Simulation summary

With ωB97M-V/C-PCM//B3LYP-D4, we obtain for the aqueous oxidation of the Si-Si bond of SiH(SiH3)(OH)-SiH3 (a cluster model of silicon) by ClO⁻ (3 further explicit waters, etchant at 1 mol/L, one-step oxidation) (remark: this method missed its lab check; the change with temperature is unreliable; only the oxidant's O transfer was searched, and its Cl transfer may be much faster) a log10 of the Eyring rate per bond in s⁻¹ (80 °C, 1 mol/L of etchant) of 6.0.
Calculations on Ti–O bond cleavage in Ti(OH)F$_{2}$-OTi(OH)$_{3}$ (a cluster model of TiO$_{2}$) by H$_{3}$PO$_{4}$ in aqueous solution (3 further explicit waters, etchant at 1 mol/L, a path on which the metal first binds the new group) with PBE0-D3(BJ)/SMD//B3LYP-D4 (remark: this method missed its lab check; the change with temperature is unreliable; the metal has fewer neighbors than in many solids, so may react far more easily than its film; the metal may hold too few waters; ωB97M-V's barriers on metals are below measured ones; forms with a further bridge, which can be much lower, were left out) yield a log10 of the Eyring rate per bond in s⁻¹ (80 °C, 1 mol/L of etchant) of 5.0 and a log10 of the Eyring rate per bond in s⁻¹ (160 °C, 1 mol/L of etchant) of 6.4.
Calculations on OH⁻-mediated In–N bond scission in the InN model cluster In(OH)$_{2}$(H$_{2}$O)-NHIn(OH)$_{2}$(H$_{2}$O) in water (3 further explicit waters, etchant at 1 mol/L, hydrolysis) with PBE0-D3(BJ)/SMD//B3LYP-D4 (remark: this method missed its lab check; the change with temperature is unreliable; the metal has fewer neighbors than in many solids, so may react far more easily than its film; the metal may hold too few waters; ωB97M-V's barriers on metals are below measured ones; forms with a further bridge, which can be much lower, were left out) yield a log10 of the Eyring rate per bond in s⁻¹ (80 °C, 1 mol/L of etchant) of 3.7.
With LC-ωPBE-D3(BJ)/SMD//B3LYP-D4, we obtain for In–N bond cleavage in In(OH)$_{2}$(H$_{2}$O)-NHIn(OH)$_{2}$(H$_{2}$O) (a cluster model of InN) by HF together with H$_{3}$O⁺ in aqueous solution (3 further explicit waters, etchant at 1 mol/L, its parts already together, a path on which the metal first binds the new group) (remark: this method missed its lab check; the metal has fewer neighbors than in many solids, so may react far more easily than its film; the metal may hold too few waters; ωB97M-V's barriers on metals are below measured ones; forms with a further bridge, which can be much lower, were left out) a log10 of the Eyring rate per bond in s⁻¹ (25 °C, 1 mol/L of preassociated etchant) of -0.4.
Calculations on In-O bond breaking by F⁻(aq) in In$_{2}$O$_{3}$ modeled as an In(OH)$_{2}$(H$_{2}$O)-OIn(OH)$_{2}$(H$_{2}$O) cluster (3 further explicit waters, etchant at 1 mol/L, a path on which the metal first binds the new group) with LC-ωPBE-D3(BJ)/SMD//B3LYP-D4 (remark: this method missed its lab check; the change with temperature is unreliable; the metal has fewer neighbors than in many solids, so may react far more easily than its film; the metal may hold too few waters; ωB97M-V's barriers on metals are below measured ones; forms with a further bridge, which can be much lower, were left out) yield a log10 of the Eyring rate per bond in s⁻¹ (80 °C, 1 mol/L of etchant) of 7.4.
Calculations on Si–Si bond cleavage in the silicon cluster model SiH$_{3}$-SiH$_{3}$ by HF$_{2}$⁻ in aqueous solution (no further explicit waters, etchant at 1 mol/L, associative path) with ωB97M-V/C-PCM//B3LYP-D4 (remark: this method missed its lab check; the change with temperature is unreliable; B3LYP-D4 and ωB97M-V disagree, so the saddle may be misplaced; with so few waters the barrier may be far off) yield a log10 of the Eyring rate per bond in s⁻¹ (80 °C, 1 mol/L of etchant) of 1.6.
Calculations on Ge–Si bond cleavage in GeH(SiH$_{3}$)$_{2}$-SiH$_{3}$ (a cluster model of SiGe) by HF together with H$_{3}$O⁺ in aqueous solution (3 further explicit waters, etchant at 1 mol/L, its parts already together, dissociative path) with LC-ωPBE-D3(BJ)/SMD//B3LYP-D4 (remark: this method missed its lab check; the change with temperature is unreliable; ωB97M-V's barriers for Ge and SiGe are far above those from measured etch rates) yield a log10 of the Eyring rate per bond in s⁻¹ (80 °C, 1 mol/L of preassociated etchant) of -16.9.
Calculations on the wet chemical oxidation of the Si-Ge bond in SiGe (cluster model SiH$_{2}$(GeH$_{3}$)-GeH$_{3}$) by aqueous H$_{2}$O$_{2}$ (no further explicit waters, etchant at 1 mol/L, one-step oxidation) with ωB97M-V/C-PCM//B3LYP-D4 (remark: this method missed its lab check; the change with temperature is unreliable; ωB97M-V's barriers for Ge and SiGe are far above those from measured etch rates) yield a log10 of the Eyring rate per bond in s⁻¹ (80 °C, 1 mol/L of etchant) of -13.9.
Calculations on the Ge–O bond-breaking reaction Ge(OH)$_{3}$-OSiH$_{3}$ + F⁻ in water (SiGe oxide cluster model) (1 further explicit water, etchant at 1 mol/L, associative path) with DLPNO-CCSD(T)/CBS//B3LYP-D4 plus ωB97M-V/SMD solvation (remark: this method missed its lab check; the change with temperature is unreliable; with so few waters the barrier may be far off) yield a log10 of the Eyring rate per bond in s⁻¹ (80 °C, 1 mol/L of etchant) of 4.9.
With r2SCAN-D4/SMD//B3LYP-D4, we obtain for Si–Si bond rupture in aqueous medium with NH$_{3}$ as the etching species (silicon represented by the cluster Si(SiH$_{3}$)$_{2}$(OH)–SiH$_{3}$) (3 further explicit waters, etchant at 1 mol/L, associative path) (remark: this method missed its lab check; the change with temperature is unreliable; rough, as its top isn't a saddle) a log10 of the Eyring rate per bond in s⁻¹ (80 °C, 1 mol/L of etchant) of -6.3.
With PBE0-D3(BJ)/SMD//B3LYP-D4, we obtain for OH⁻-mediated Ta–O bond scission in the Ta$_{2}$O$_{5}$ model cluster TaO(OH)$_{2}$-OTaO(OH)$_{2}$ in water (6 further explicit waters, etchant at 1 mol/L, hydrolysis) (remark: this method missed its lab check; the change with temperature is unreliable; the metal has fewer neighbors than in many solids, so may react far more easily than its film; the metal may hold too few waters; ωB97M-V's barriers on metals are below measured ones; forms with a further bridge, which can be much lower, were left out) a log10 of the Eyring rate per bond in s⁻¹ (80 °C, 1 mol/L of etchant) of 4.6.
With r2SCAN-D4/SMD//B3LYP-D4, we obtain for Cd–S bond cleavage in Cd(OH)(H$_{2}$O)$_{2}$-SH (a cluster model of CdS) by H$_{3}$PO$_{4}$ in aqueous solution (3 further explicit waters, etchant at 1 mol/L, direct path with no adduct) (remark: this method missed its lab check; the change with temperature is unreliable; the metal has fewer neighbors than in many solids, so may react far more easily than its film; the metal may hold too few waters; ωB97M-V's barriers on metals are below measured ones) a log10 of the Eyring rate per bond in s⁻¹ (80 °C, 1 mol/L of etchant) of 5.8 and a log10 of the Eyring rate per bond in s⁻¹ (160 °C, 1 mol/L of etchant) of 7.3.
With PBE0-D3(BJ)/SMD//B3LYP-D4, we obtain for the Si-N cleavage reaction in silicon nitride wet etching by aqueous H$_{2}$F$_{3}$⁻ (model cluster Si(OH)F$_{2}$-NHSiH$_{3}$) (3 further explicit waters, etchant at 1 mol/L, associative path) (remark: this method missed its lab check; the change with temperature is unreliable; ωB97M-V's Si-N barriers are far below those from measured etch rates) a log10 of the Eyring rate per bond in s⁻¹ (80 °C, 1 mol/L of etchant) of 6.5.
With r2SCAN-D4/SMD//B3LYP-D4, we obtain for cleavage of the Si-O bond of Si(OH)$_{2}$-O by HF with H$_{3}$PO$_{4}$ in aqueous solution, ring Si(OH)$_{2}$O(SiH$_{2}$O) (cluster model of strained SiO$_{2}$) (3 further explicit waters, etchant at 1 mol/L, its parts already together, associative path) (remark: this method missed its lab check; the change with temperature is unreliable) a log10 of the Eyring rate per bond in s⁻¹ (80 °C, 1 mol/L of preassociated etchant) of 9.3 and a log10 of the Eyring rate per bond in s⁻¹ (160 °C, 1 mol/L of preassociated etchant) of 8.1.
Calculations on the attack of F⁻(aq) that cleaves the Zr–O linkage in ZrF$_{3}$–OSi(OH)$_{3}$ (a molecular model of zirconium silicate) (3 further explicit waters, etchant at 1 mol/L, a path on which the metal first binds the new group) with PBE0-D3(BJ)/SMD//B3LYP-D4 (remark: this method missed its lab check; the change with temperature is unreliable; rough, as its top isn't a saddle; the metal has fewer neighbors than in many solids, so may react far more easily than its film; the metal may hold too few waters; ωB97M-V's barriers on metals are below measured ones; forms with a further bridge, which can be much lower, were left out) yield a log10 of the Eyring rate per bond in s⁻¹ (80 °C, 1 mol/L of etchant) of 6.5.
Calculations on H$_{3}$O⁺-mediated hydrolytic cleavage of the Si-O linkage in Si(CH$_{2}$Cl)(CH$_{3}$)$_{2}$-OSiH$_{3}$, a cluster model for a silylated oxide or low-k dielectric film, in water (3 further explicit waters, etchant at 1 mol/L, direct path with no adduct) with ωB97M-V/C-PCM//B3LYP-D4 (remark: this method missed its lab check; the change with temperature is unreliable; probably too high, as the hydronium must stay beside the bond) yield a log10 of the Eyring rate per bond in s⁻¹ (80 °C, 1 mol/L of etchant) of -3.6 and a log10 of the Eyring rate per bond in s⁻¹ (160 °C, 1 mol/L of etchant) of -2.0.